Computed values

Compound  Space group  Functional  Result
KBr3  Pnnm  r²SCAN+rVV10  theoretical density 3.19 g cm⁻³; signed distance to the hull of all other phases (positive above) 35 meV per atom; crystal binding energy relative to isolated atoms 2.34 eV atom⁻¹
Bi₂Na₄Te  C2/m, No. 12  r²SCAN+rVV10  theoretical density 5.09 g cm⁻³; signed distance to the hull of all other phases (positive above) 46 meV per atom; crystal binding energy relative to isolated atoms 2.38 eV atom⁻¹; electronic DOS g(EF) 0.15 per eV per atom